Calculated properties

compound; symmetry; system; method; remark; calculated band gap [eV]
AlTa4W5; P4/mmm; -; r2SCAN; -; 0.00
LaRbSe2; R-3m; cell parameters taken from RbLaS2; HSE06; -; 2.86
BiCa2IrO6; P-1; cell parameters taken from Sr2IrBiO6; HSE06; doubtful; 0.71
Fe5Co6Pb; Immm; -; r2SCAN; -; 0.00